{"compound": "W2As3", "space_group": "C2/m", "system": "(100) surface", "method": "RPBE", "H adsorption energy (RPBE) [eV]": 0.21}
{"compound": "(0001)-oriented Au4Pd surface", "space_group": "R-3m", "system": "slab: large", "method": "RPBE", "H adsorption energy (RPBE) [eV]": 0.32, "S adsorption energy (RPBE) [eV]": 0.027, "ΔE_H* − ΔE_S* (RPBE) [eV]": 0.29}
{"compound": "MgZn2S3", "space_group": "Cmc21", "system": "(100) surface", "method": "RPBE", "H adsorption energy (RPBE) [eV]": 1.84}
{"compound": "MnB4", "space_group": "Pnnm", "system": "(101) surface", "method": "RPBE", "H adsorption energy (RPBE) [eV]": -0.56, "E_ads of OH (RPBE) [eV]": -0.99, "relative adsorption energy E_ad(H) − E_ad(OH) at the RPBE level [eV]": 0.43}
{"compound": "(010)-oriented ZnCu2SiTeS3 surface", "space_group": "Cm", "method": "RPBE", "H adsorption energy (RPBE) [eV]": 0.75}
{"compound": "(0001)-oriented ordered MgZr1.5Ti0.5C surface", "space_group": "R3m", "system": "slab: large", "method": "RPBE", "H adsorption energy (RPBE) [eV]": -1.24, "E_ads of OH (RPBE) [eV]": -2.471, "relative adsorption energy E_ad(H) − E_ad(OH) at the RPBE level [eV]": 1.23}
{"compound": "(0001)-oriented Fe4TmB surface", "space_group": "P6/mmm", "method": "RPBE", "H adsorption energy (RPBE) [eV]": -0.75, "E_ads of OH (RPBE) [eV]": -1.18, "relative adsorption energy E_ad(H) − E_ad(OH) at the RPBE level [eV]": 0.43}
{"compound": "(010)-oriented CdCu2GeTeSe3 surface", "space_group": "Cm", "method": "RPBE", "remark": "relaxed again to a volume 9% larger than its try's", "H adsorption energy (RPBE) [eV]": 0.60}
{"compound": "(0001)-oriented Ba5As3 surface", "space_group": "P63/mcm", "method": "RPBE", "H adsorption energy (RPBE) [eV]": -0.60, "E_ads of CH3 (RPBE) [eV]": 0.24, "relative adsorption energy E_ad(H) − E_ad(CH3) at the RPBE level [eV]": -0.84}
{"compound": "Zr5BSb3", "space_group": "P63/mcm", "system": "(10-10) surface", "method": "RPBE", "H adsorption energy (RPBE) [eV]": -0.721}
{"compound": "Ag2CdSiTe2S2", "space_group": "C2", "system": "(100) surface", "method": "RPBE", "remark": "relaxed again to a volume 10% larger than its try's", "H adsorption energy (RPBE) [eV]": 0.85}
{"compound": "(100)-oriented Nb5TiC4 surface", "space_group": "C2/m", "method": "RPBE", "H adsorption energy (RPBE) [eV]": -0.94, "N adsorption energy (RPBE) [eV]": -3.55, "ΔE_H* − ΔE_N* (RPBE) [eV]": 2.604}